Simulation summary

We ran r²SCAN on RhSi (P2_13, cubic) (B20 structure, (001)[100] slip system sheared, remaining stresses relaxed) and found that its τ_true(γ = 17.5%) is 12.7 GPa, its τ_true(γ = 18.4%) is 12.5 GPa, its τ_true(γ = 19.2%) is 12.0 GPa and its τ_true(γ = 21%) is 4.63 GPa. We ran r²SCAN on ZrSi2 (Cmcm) (C49 structure, axes c < a < b, in shear on (010) along [100], other stresses relaxed) and found that its τ_true(γ = 1.4%) is 1.62 GPa, its τ_true(γ = 3.5%) is 4.01 GPa, its τ_true(γ = 7%) is 7.76 GPa, its τ_true(γ = 10.5%) is 11.0 GPa, its τ_true(γ = 14%) is 13.6 GPa and its τ_true(γ = 17.5%) is 15.3 GPa. We ran r²SCAN on AlAs (F-43m, cubic) (under (001)[110] shear, all other stress components relaxed) and found that its τ_true(γ = 1.4%) is 0.83 GPa, its τ_true(γ = 3.5%) is 2.04 GPa, its τ_true(γ = 7%) is 4.03 GPa, its τ_true(γ = 10.5%) is 5.94 GPa, its τ_true(γ = 14%) is 7.74 GPa and its τ_true(γ = 17.5%) is 9.35 GPa. When W5Si3 (I4/mcm, tetragonal) (W5Si3-type crystal, [001] shear loading on (010), cell otherwise free to relax) is calculated with PBEsol, the τ_true(γ = 21%) is 17.3 GPa, the τ_true(γ = 22.5%) is 17.4 GPa, the τ_true(γ = 24.5%) is 17.3 GPa and the τ_true(γ = 28%) is 16.9 GPa.